First-principles data

MgZnSe2 (space group P-4m2), interstitial Mo, an ordered alloy by DD-RSH-CAM (remark: a lower state may be missing; less sure for a partly filled d or f shell; this method missed its lab check) => transition level above valence band (+3/+2) 1.27 eV, transition level below conduction band (+3/+2) 2.49 eV, transition level above valence band (+2/+1) 2.11 eV, transition level below conduction band (+2/+1) 1.64 eV, transition level above valence band (+1/0) 3.13 eV, transition level below conduction band (+1/0) 0.63 eV
quartz (SiO2) (space group P3221, #154), pair made of a S dopant on an O site and a Sn dopant on a Si site, net spin 0 μB at charge 0 and 1 μB at charge -1 by DFT-r2SCAN (remark: this method missed its lab check) => transition level above valence band (0/-1) 5.14 eV, transition level below conduction band (0/-1) 1.47 eV
B-Nb2O5 (space group C2/c), Ag on Nb's site by G₀W₀@r²SCAN + r²SCAN relaxation energies (remark: less sure for a partly filled d or f shell; the host's gap is unsure; not converged with the cell's size; not checked against measurements) => transition level above valence band (-3/-4) 2.80 eV
beta-Si3N4, pair made of a Si antisite on the N site and a Ti dopant on a Si site, in its lowest form at each charge by DD-r²SCAN (remark: the spin is unsure; its two charges lie on unlike sites or axes; not checked against measurements) => transition level above valence band (+2/+1) 2.82 eV, pressure coefficient of the transition level's height above the valence band (+2/+1) 91 meV/GPa, pressure coefficient of the transition level's depth below the conduction band (+2/+1) -77 meV/GPa
ordered Hf0.5Zr0.5O2 (space group Pc, #7), S dopant on an O site, on the O site with 2 Hf + 1 Zr neighbours at a mean 2.11 Å, net spin 0 μB at charge +4 and 1 μB at charge +3, in a metastable form at charge +4 by DFT-r2SCAN (remark: it has rearranged away from the named sites; one charge is never the lowest (negative U); this method missed its lab check) => transition level above valence band (+4/+3) 0.97 eV, transition level below conduction band (+4/+3) 3.50 eV
ordered Ga0.25Al0.75P (space group P-43m, #215), interstitial Cu atom, an ordered alloy by r²SCAN with HSE06 band edges + a hydrogenic model with r²SCAN's band mass (remark: a lower state may be missing; less sure for a partly filled d or f shell) => transition level above valence band (+1/0) 2.16 eV, transition level below conduction band (+1/0) 0.15 eV
MgO (space group Fm-3m), B on Mg's site next to Sc on Mg's site, in its lowest form at each charge by DFT-HSE06 (remark: not checked against measurements) => transition level above valence band (+1/0) 5.77 eV, pressure coefficient of the transition level's height above the valence band (+1/0) 32 meV/GPa, pressure coefficient of the transition level's depth below the conduction band (+1/0) 32 meV/GPa
monoclinic HfO2 (space group P21/c, #14), pair made of a N dopant on an O site and a vacant O site, on the O site with 4 Hf neighbours at a mean 2.20 Å and the O site with 4 Hf neighbours at a mean 2.20 Å, net spin 0 μB at charge -1 and 1 μB at charge -2, in a metastable form at charge -2 by DFT-HSE06 (remark: the pair isn't bound at some charges) => transition level above valence band (-1/-2) 5.65 eV, transition level below conduction band (-1/-2) 0.07 eV
ceria (CeO2) (space group Fm-3m), vacancy of O, net spin 0 μB at charge +2 and 1 μB at charge +1 by HISS (remark: this method missed its lab check) => transition level above valence band (+2/+1) 3.01 eV, transition level below conduction band (+2/+1) 1.27 eV
zincblende ZnSe, Ti dopant on a Zn site, in its lowest form at each charge by DFT-HSE06 (remark: not checked against measurements) => transition level above valence band (+1/0) 1.37 eV, pressure coefficient of the transition level's height above the valence band (+1/0) -3 meV/GPa, pressure coefficient of the transition level's depth below the conduction band (+1/0) 75 meV/GPa [measured: ZnSe (F-43m): defect level above the valence band = 1.75 eV (for Ti, donor (0/+), substitutional on cation site)]
luzonite Ga0.75Al0.25As (space group P-43m, #215), Pb dopant on an Al site, an ordered alloy by G₀W₀@r²SCAN + r²SCAN relaxation energies (remark: spin-orbit coupling matters here, and is left out; not converged with the cell's size; not checked against measurements) => transition level above valence band (+1/0) 1.51 eV
rhombohedral NbLiO3 (space group R3c, #161), Ag dopant on a Nb site by DFT-HSE06 (remark: less sure for a partly filled d or f shell; the host's gap is unsure) => transition level above valence band (+4/+3) 0.99 eV, transition level below conduction band (+4/+3) 4.14 eV, transition level above valence band (+3/0) 1.51 eV, transition level below conduction band (+3/0) 3.62 eV, transition level above valence band (-2/-3) 2.27 eV, transition level below conduction band (-2/-3) 2.86 eV
rhombohedral Bi2Te3 (space group R-3m), C on Bi's site by DFT-HSE06 (remark: spin-orbit coupling matters here, and is left out; this method missed its lab check) => transition level above valence band (+1/0) 0.07 eV
4H-SiC, pair made of a C antisite on the Si site and a F dopant on a C site, on the hexagonal site of Si and the quasi-cubic site of C, net spin 1 μB at charge +2 and 0 μB at charge +1 by DFT-HSE06 (remark: may be a broken-symmetry spin state) => transition level above valence band (+2/+1) 1.78 eV, transition level below conduction band (+2/+1) 1.36 eV
cubic Y2O3, Co dopant on an Y site, in its lowest form at each charge by DD-r²SCAN (remark: its two charges lie on unlike sites or axes; not checked against measurements) => transition level above valence band (-1/-2) 6.12 eV, pressure coefficient of the transition level's height above the valence band (-1/-2) 59 meV/GPa, pressure coefficient of the transition level's depth below the conduction band (-1/-2) -30 meV/GPa
alpha-TeO2, interstitial Ag atom by DFT-HSE06 (remark: a lower state may be missing; less sure for a partly filled d or f shell; a charge may not be stable; the carriers may be the host's own; the host's gap may be too narrow; this method missed its lab check) => transition level above valence band (+3/+2) 0.10 eV, transition level below conduction band (+3/+2) 4.10 eV
Si2CN4 (space group Aea2), Ru on C's site by DD-RSH-CAM (remark: less sure for a partly filled d or f shell; the carriers may be the host's own; a charge may not be stable) => transition level above valence band (+2/+1) 0.60 eV, transition level below conduction band (+2/+1) 6.86 eV, transition level above valence band (-1/-2) 4.87 eV, transition level below conduction band (-1/-2) 2.59 eV, transition level above valence band (-2/-4) 6.51 eV, transition level below conduction band (-2/-4) 0.94 eV
monoclinic ZrO2 (space group P21/c), Mn on Zr's site, net spin 4 μB at charge +1 and 3 μB at charge 0 by DFT-r2SCAN (remark: the spin is unsure; the host itself traps this carrier about as well; this method missed its lab check) => transition level above valence band (+1/0) 0.02 eV, transition level below conduction band (+1/0) 4.14 eV
an adatom of Cr on free-standing monolayer 1T-PtSe2 by dielectric-dependent range-separated hybrid r²SCAN (remark: the same atoms are lower as another defect; such values missed their lab check) => transition level above valence band (+1/0) 1.20 eV, transition level below conduction band (+1/0) 1.28 eV, transition level relative to the vacuum level (+1/0) -5.25 eV, transition level above valence band (0/-1) 1.91 eV, transition level below conduction band (0/-1) 0.56 eV, transition level relative to the vacuum level (0/-1) -4.53 eV
single Sb impurity in phosphosilicate glass at 1 P : 8 Si, mean over cells' lowest sites by HSE06 on r²SCAN geometries (remark: not checked against measurements; the glass is a bond-switching model) => transition level above valence band (+3/+2) 1.67 eV, transition level above valence band (+2/+1) 2.56 eV, transition level above valence band (+1/0) 3.85 eV, transition level above valence band (0/-1) 5.00 eV
Re substituting for Sn in free-standing monolayer 1T-SnS2 by rev-vdW-DF2 (remark: such values missed their lab check) => transition level above valence band (+2/+1) -0.40 eV, transition level below conduction band (+2/+1) 1.88 eV, transition level relative to the vacuum level (+2/+1) -7.35 eV, transition level above valence band (+1/0) 0.35 eV, transition level below conduction band (+1/0) 1.13 eV, transition level relative to the vacuum level (+1/0) -6.60 eV
wurtzite AlN (space group P63mc, #186), As dopant on an Al site, net spin 1 μB at charge -1 and 0 μB at charge -2 by HISS (remark: one charge is never the lowest (negative U); this method missed its lab check) => transition level above valence band (-1/-2) 4.96 eV, transition level below conduction band (-1/-2) 1.66 eV
ordered Mg0.25Zn0.75Se (space group P-43m, #215), Sb dopant on a Mg site, an ordered alloy by DD-RSH-CAM => transition level above valence band (0/-1) 3.00 eV, transition level below conduction band (0/-1) 0.37 eV
zincblende GaSb, Pb dopant on a Ga site by DD-RSH-CAM (remark: an unsure finite-size correction; spin-orbit coupling matters here, and is left out; a charge may not be stable; this method missed its lab check) => transition level above valence band (+1/0) 0.85 eV, transition level below conduction band (+1/0) 0.16 eV, transition level above valence band (0/-1) 0.88 eV, transition level below conduction band (0/-1) 0.13 eV